First-principles data

Calculations on the carbon–silicon neutral-atom pair in isolation (lowest-energy state found, μ > 0 for Si(δ+) polarity) with scalar-relativistic r2SCAN yield a dipole moment at a separation of 0.7 Å of 0.30 D, a dipole moment at a separation of 0.8 Å of 0.63 D, a dipole moment at a separation of 0.9 Å of 0.85 D, a dipole moment at a separation of 1 Å of 1.03 D, a dipole moment at a separation of 1.1 Å of 1.24 D and a dipole moment at a separation of 1.2 Å of 1.65 D. With RPBE on rescaled r2SCAN geometries, we obtain for interstitial F in Al3Sc (Pm-3m) (under 1 bar of F2, if no compound forms) (remark: not checked against measurements; beyond the dilute limit, so only a formal value) a log10 of the fluorine solubility (atoms per host atom) at 100 °C of 17.7, a log10 of the fluorine solubility (atoms per host atom) at 400 °C of 8.2 and a log10 of the fluorine solubility (atoms per host atom) at 800 °C of 3.9. With r2SCAN+rVV10, we obtain for the band of the Si-H stretch of SiH bonded to three Si (3 modes per cell) at the reacting site after the step SiH2Cl2(g) → SiHCl2* + H* (at two neighbouring top atoms (bare Si and bare Si)) on otherwise hydrogen-terminated Si(111) surface (cell covering 1.2 square nanometres) (remark: the product may have lower forms) an intensity-weighted band center in the harmonic approximation of 2174 cm⁻¹, a Morse-estimated fundamental ν_01 of 2096 cm⁻¹ and a harmonic wavenumber ν̃ of the deuterated analogue (D instead of H) of 1563 cm⁻¹. Calculations on the carbon–hydrogen complex (C_{O}–Hᵢ) in ordered Hf₀.₅Zr₀.₅O₂ (#7) (ferroelectric orthorhombic phase with alternating (001) planes of Hf and Zr, q = -3, at the O site neighboring 2 Hf at 2.13–2.25 Å and 2 Zr at 2.13–2.26 Å) with r²SCAN yield a q_Bader(Zr) for one atom 3.0 Å from the defect center of 2.58 e, a q_Bader(O) for one atom 3.0 Å from the defect center of -1.32 e, a q_Bader(Hf) for one atom 3.3 Å from the defect center of 2.63 e, a q_Bader(Zr) for one atom 3.4 Å from the defect center of 2.50 e, a q_Bader(O) for one atom 3.5 Å from the defect center of -1.32 e and a q_Bader(O) for one atom 3.6 Å from the defect center of -1.32 e. Calculations on the Si vacancy on Si-terminated CuAl2-type Ta2Si(211) (top atoms shifted to the lowest form found in the cut's own cell) with r2SCAN + transition-state theory with r2SCAN vibrations (remark: this method missed its lab check on pure metals' adatoms; this form of the face wouldn't be stable in equilibrium) yield a log10[D_d (cm²/s)] across [-111] at T = 300 °C of -24.0, a common logarithm of the surface mass-transport product δD (cm³/s) across [-111] in stoichiometric material at 100 °C of -49.3, a common logarithm of the surface mass-transport product δD (cm³/s) across [-111] in stoichiometric material at 300 °C of -35.3 and a common logarithm of the surface mass-transport product δD (cm³/s) across [-111] in stoichiometric material at 400 °C of -31.4. Calculations on diffusion of the W vacancy along the (114)[1-10] symmetric tilt grain boundary in C11b WSi2 with r²SCAN (remark: not checked against measurements) yield a barrier height for diffusive migration along [1-10] of 3.50 eV, a barrier height for diffusive migration along [22-1] of 3.50 eV, a lowest-direction migration energy relative to bulk of -2.91 eV and a migration barrier in the easiest direction minus the bulk's, plus the segregation energy of -4.39 eV. Calculations on polar o-phase (Pca21) HfO₂ containing uncompensated O vacancies at a site concentration of 1.56% ((111) layer strained +2% along both in-plane axes, Hf₃₂O₆₃ cell, single ferroelectric domain, long axis labeled 1, polarized along axis 3 relative to the fluorite structure) with GGA-PBEsol (remark: not checked against measurements) yield an out-of-plane d33,f of a substrate-clamped film of -0.72 pm/V. Calculations on α-cristobalite SiO₂(101) (4.9 single silanols per nm²) with adsorbed WCl₅ (0.61 intact molecules per nm²) with HSE06-D3//r2SCAN+rVV10 (remark: the same calculation in r2SCAN+rVV10 missed its lab check) yield an adsorbate binding energy E_b (more negative = stronger binding) of -1.18 eV. Calculations on the reconstructed fluorinated monoclinic HfO₂(-111) surface bearing F, after replacement of 4.6 O atoms per nm² with 2 F each (simulation cell with a 1.31 nm² cross-section parallel to the surface) with r2SCAN+rVV10 (remark: a rebuilt layer, which a real surface needn't reach) yield a HOMO level of the slab's upper half relative to vacuum of -9.81 eV and a LUMO energy of the top half of the slab with respect to the vacuum level of -4.13 eV. With rev-vdW-DF2 on r2SCAN+rVV10 geometries, we obtain for single Cu atom on free-standing monolayer 1H-MoSe₂ with a single Mo vacancy (remark: not checked against measurements; leaving the opening costs more) a through-sheet diffusion barrier from where the atom lands of 0.07 eV and a cross-layer diffusion barrier from the global-minimum site of 0.08 eV. With DD-RSH-CAM, we obtain for gadolinium at the gallium position in corundum-type gallium oxide a nearest-neighbour Gd–O distance, charge state +2 of 2.08 Å, an off-center displacement of Gd (charge state +2) of 0.55 Å, a nearest-neighbour Gd–O distance, charge state +1 of 2.14 Å, an off-center displacement of Gd (charge state +1) of 0.35 Å, a nearest-neighbour Gd–O distance, charge state 0 of 2.13 Å and an off-center displacement of Gd (charge state 0) of 0.29 Å. With PBE0-D3(BJ)//ωB97X-D3(BJ), we obtain for the gas-phase ion-pair dissociation e⁻ + Ti(O)H₂ → Ti(O)H⁺ + H⁻ + e⁻ (remark: not checked against measurements) a thermochemical threshold at 0 K of 9.66 eV. Calculations on cyclo[C(CHCH)CCCHCH]_ads → cyclo[C(CHC)CCCHCH]_ads + H_ads at the ruthenium (10-15) surface with rev-vdW-DF2 (remark: not checked against measurements) yield a Δ_rE for separately adsorbed species of -0.24 eV. Calculations on the Y adatom on Al-terminated D019 Al3Y(10-11) (ideal bulk truncation, energetically most favorable termination) with RPBE (remark: the same calculation in r2SCAN missed its lab check on pure metals' adatoms; its lowest form is Y on Al's site plus Al adatom; a lower path may exist; this ideal face wouldn't be stable in equilibrium) yield a barrier height for migration crosswise to [010] of 1.20 eV, a ΔE_f + ΔE_m for diffusive transport perpendicular to [010], stoichiometric crystal at 300 °C of 2.46 eV and a hopping barrier across [010] measured from the deepest metastable state on the hop path of 0.86 eV. With GGA-PBEsol, we obtain for HfO₂ with the monoclinic P21/c structure and 6.25% cationic substitution by Si (no applied stress, one SQS realization with cell contents Hf₃₀Si₂O₆₄) a ⟨ε^S⟩, static relative permittivity of 18.0, an ε_min^S (static, smallest principal value) of 15.6, an intermediate principal static κ at fixed strain of 18.3 and an ε_max^S (static, largest principal value) of 20.1. Calculations on a Ga atom (bonded to 4 O; to 5 O without the defect; 2.24 Å from the defect) at an O vacancy holding one H (charge -1; as H on metal; the missing O was bonded to 1 In, 2 Ga and 1 Zn; nearest metals Ga at 2.0 Å, Zn at 2.0 Å, Ga at 2.2 Å, In at 2.4 Å and Zn at 3.3 Å) in InGaZnO₄ (amorphous) with r²SCAN (remark: not checked against measurements; a learned potential made the glass; it may ionize in a larger cell; metals trap two of the electrons, and in HSE06 such forms are almost never as stable as charge +1; without the cell's charged background, about 0.2 eV higher per unit of positive charge; with the core hole its sign may differ) yield an initial-state gallium 1s core-electron binding energy minus its mean value in the film without defects of 0.41 eV and a change in the atom's initial-state Ga 1s binding energy on introducing the defect of 0.09 eV.